When Mn₃Fe₂Co in Cmm2, #35 is calculated with GGA-PBEsol, the lattice constant a is 2.726 Å, the lattice constant b is 3.937 Å, the lattice constant c is 11.93 Å, the density is 8.702 g/cm³, the mean distance to the nearest neighbour is 2.386 Å and the shortest distance between two atoms is 2.368 Å.
When Zr substituting for Ti (site 2 of 2) in Ti3CrPt12 in P4/mmm (1 in 6) is calculated with GGA-PBEsol, the lattice constant a is 3.906 Å, the lattice constant c is 15.62 Å, the mean distance from the doped site to its 12 nearest neighbours is 2.787 Å and the change in volume per atom is 1.022 %.
We ran GGA-PBEsol on LaY₂Ni₄Zn₂ in C2/m, #12 and found that its lattice constant a is 9.642 Å, its lattice constant b is 4.112 Å and its lattice constant c is 8.066 Å.
We ran HSE06 hybrid DFT on FeBi₂HfO₆ in P2₁/c, #14 and found that its lattice constant a is 5.567 Å, its lattice constant b is 6.036 Å, its lattice constant c is 9.523 Å, its density is 9.450 g/cm³, its mean distance to the nearest neighbour is 2.111 Å and its β of the conventional cell is 124.7 °.
When the point defect S_N in HfTiN in P3m1, #156 (on 1 of 9 sublattice sites) is calculated with r2SCAN meta-GGA, the lattice constant a is 3.162 Å, the lattice constant c is 4.992 Å, the mean distance from the doped site to its 6 nearest neighbours is 2.370 Å and the change in volume per atom is 2.974 %.
We ran GGA-PBEsol on In5S8 in I-4m2 and found that its lattice constant a is 7.534 Å and its lattice constant c is 10.69 Å.
We ran r2SCAN meta-GGA on the point defect Zr_La in La₃HfSb₅ in P6₃/mcm, #193 (on 1 of 12 sublattice sites) and found that its lattice constant a is 9.611 Å, its lattice constant c is 6.372 Å, its mean distance from the doped site to its 9 nearest neighbours is 3.247 Å and its change in volume per atom is -1.704 %.
When the point defect Ti_Ni (site 1 of 2) in T′-La₄Ni₃O₈ (on 1 of 6 sublattice sites) is calculated with r2SCAN meta-GGA, the lattice constant a is 3.990 Å, the lattice constant c is 26.25 Å, the mean distance from the doped site to its 4 nearest neighbours is 1.942 Å and the change in volume per atom is 2.794 %.
We ran r2SCAN meta-GGA on the point defect I_Br in Cs₂CuBrCl₆ in I4/mmm, #139 (on 1 of 4 sublattice sites) and found that its lattice constant a is 7.652 Å, its lattice constant c is 10.71 Å, its mean distance from the doped site to its 2 nearest neighbours is 2.517 Å and its change in volume per atom is 1.536 %.
When TiCrN in P4/nmm, #129 is calculated with GGA-PBEsol, the lattice constant a is 2.940 Å, the lattice constant c is 7.019 Å, the density is 6.234 g/cm³, the mean distance to the nearest neighbour is 1.986 Å and the shortest distance between two atoms is 1.940 Å.
When the point defect S_O (next to 1 Ta) in 1:2 ordered perovskite Ba₃CaTa₂O₉ (11.1% S doping) is calculated with HSE06 hybrid DFT, the lattice constant a is 6.112 Å, the lattice constant c is 7.608 Å, the mean distance from the doped site to its nearest neighbour is 2.493 Å and the change in volume per atom is 8.995 %.
When the point defect Mg_In in InAlB₂P₄ in Pmm2, #25 (on 1 of 4 sublattice sites) is calculated with r2SCAN meta-GGA, the lattice constant a is 3.472 Å, the lattice constant b is 7.048 Å, the lattice constant c is 5.439 Å, the mean distance from the doped site to its 4 nearest neighbours is 2.431 Å and the change in volume per atom is -1.219 %.
When the point defect Zn_Hg in wurtzite-stannite Cu₂HgSiS₄ (on 1 of 4 sublattice sites) is calculated with r2SCAN meta-GGA, the lattice constant a is 7.532 Å, the lattice constant b is 6.443 Å, the lattice constant c is 6.231 Å, the mean distance from the doped site to its 4 nearest neighbours is 2.379 Å and the change in volume per atom is -1.571 %.
When the point defect F_O (next to 1 H and 1 P) in ferroelectric RbH₂PO₄ in Fdd2, #43 (on 1 of 16 sublattice sites) is calculated with r2SCAN meta-GGA, the lattice constant a is 11.04 Å, the lattice constant b is 11.10 Å, the lattice constant c is 7.442 Å, the mean distance from the doped site to its 2 nearest neighbours is 1.753 Å and the change in volume per atom is 7.110 %.
When B8 AlAs is calculated with r2SCAN meta-GGA, the lattice constant a is 3.756 Å and the lattice constant c is 5.919 Å.
When the point defect Zn_Al in Hf₂PtAl₂ in P4/mbm, #127 (on 1 of 16 sublattice sites) is calculated with r2SCAN meta-GGA, the lattice constant a is 6.434 Å, the lattice constant c is 4.276 Å, the mean distance from the doped site to its 9 nearest neighbours is 2.717 Å and the change in volume per atom is -0.177 %.
When the point defect Fe_V in zircon-type ScVO₄ (25% Fe doping) is calculated with HSE06 hybrid DFT, the lattice constant a is 6.763 Å, the lattice constant c is 6.103 Å, the mean distance from the doped site to its 4 nearest neighbours is 1.685 Å and the change in volume per atom is -0.257 %.
We ran r2SCAN+D3(BJ) on the point defect Al_Pt in SnPtS₃Se in Cm, #8 (on 1 of 6 sublattice sites) and found that its lattice constant a is 13.24 Å, its lattice constant b is 3.585 Å, its lattice constant c is 6.289 Å, its mean distance from the doped site to its 6 nearest neighbours is 2.479 Å and its change in volume per atom is 0.341 %.
We ran r2SCAN meta-GGA on the point defect La_W (site 2 of 2) in monoclinic WO₃ in P2₁/c, #14 (on 1 of 8 sublattice sites) (remark: doubtful) and found that its lattice constant a is 7.893 Å, its lattice constant c is 10.69 Å and its change in volume per atom is 5.613 %.
When SrB2C2 in I4/mcm is calculated with HSE06 hybrid DFT, the lattice constant a is 5.381 Å, the lattice constant c is 8.149 Å, the density is 3.751 g/cm³, the mean distance to the nearest neighbour is 1.805 Å and the shortest distance between two atoms is 1.538 Å.
When LaIr₂Al₃ in Cmcm, #63 is calculated with r2SCAN meta-GGA, the lattice constant a is 10.01 Å, the lattice constant b is 7.903 Å and the lattice constant c is 5.603 Å.
We ran r2SCAN meta-GGA on Cd₂TiO₄ in P4₃22, #95 and found that its lattice constant a is 6.483 Å, its lattice constant c is 8.756 Å, its density is 6.077 g/cm³, its mean distance to the nearest neighbour is 2.034 Å and its mean distance from Ti to its 6 nearest neighbours is 1.982 Å.
We ran r2SCAN meta-GGA on the point defect Te_In in rock salt InP in Fm3̄m, #225 (on 1 of 27 sublattice sites) and found that its lattice constant a is 5.502 Å, its mean distance from the doped site to its 6 nearest neighbours is 2.737 Å and its change in volume per atom is 0.322 %.
We ran r2SCAN meta-GGA on P substituting for Se in CuTeSe in P213 (12.5% P) and found that its lattice constant a is 6.367 Å, its mean distance from the doped site to its 4 nearest neighbours is 2.436 Å and its change in volume per atom is -1.393 %.
When the point defect Bi_Sb in YZrSb in I4/mmm, #139 (on 1 of 10 sublattice sites) is calculated with r2SCAN meta-GGA, the lattice constant a is 4.282 Å, the lattice constant c is 16.68 Å, the mean distance from the doped site to its 9 nearest neighbours is 3.145 Å and the change in volume per atom is 0.478 %.
We ran GGA-PBEsol on the point defect Co_Ni in L12 Ni₃Sn (on 1 of 24 sublattice sites) and found that its lattice constant a is 3.678 Å, its mean distance from the doped site to its 12 nearest neighbours is 2.597 Å and its change in volume per atom is -0.008 %.
We ran r2SCAN meta-GGA on Sc₅Pt₄Zn in P4/mmm, #123 and found that its lattice constant a is 3.354 Å and its lattice constant c is 15.84 Å.
We ran r2SCAN meta-GGA on the point defect Y_La in LaCu₂Zn₄ in I4/mmm, #139 (on 1 of 4 sublattice sites) and found that its lattice constant a is 6.611 Å, its lattice constant c is 5.086 Å, its mean distance from the doped site to its 12 nearest neighbours is 2.986 Å and its change in volume per atom is -1.587 %.
When Sc₄InC₂S in P6̄m2, #187 is calculated with r2SCAN meta-GGA, the lattice constant a is 3.399 Å and the lattice constant c is 13.63 Å.
When Lu₂O₂Se in P6₃/mmc, #194 is calculated with HSE06 hybrid DFT, the lattice constant a is 3.749 Å, the lattice constant c is 13.44 Å, the density is 9.359 g/cm³, the mean distance to the nearest neighbour is 2.371 Å and the shortest distance between two atoms is 2.233 Å.
We ran r2SCAN meta-GGA on Nb substituting for Cr in Cr3Ir in Pm-3n (1 in 24) and found that its lattice constant a is 4.637 Å, its mean distance from the doped site to its 14 nearest neighbours is 2.743 Å and its change in volume per atom is 1.717 %.
When Mg₂CdSe₂Te in Cmc2₁, #36 is calculated with HSE06 hybrid DFT, the lattice constant a is 13.13 Å, the lattice constant b is 7.535 Å, the lattice constant c is 7.089 Å, the density is 4.228 g/cm³, the mean distance to the nearest neighbour is 2.629 Å and the shortest distance between two atoms is 2.576 Å.